orthorhombic Br3IPdRb2 in Amm2
functional: LAK
formation energy: -1.48 eV/atom